Computed values

We ran MS1 on trigonal V2Se3 (P-31c) (lattice fixed to that of Cr2Se3) and found that its density of electronic states g(E) within roughly 0.4 eV on either side of the Fermi level is 0.338 states/eV per atom, its spin polarization ratio near the Fermi energy is 96.78 % and its largest local magnetic moment (spin contribution) is 2.060 Bohr magnetons.

We ran DFT-PBEsol on rhombohedral Ir2Pt5Ge3Si5 (R3m) (lattice fixed to that of Co2Pt5Ge3Si5) and found that its density of electronic states g(E) within roughly 0.4 eV on either side of the Fermi level is 0.478 states/eV per atom.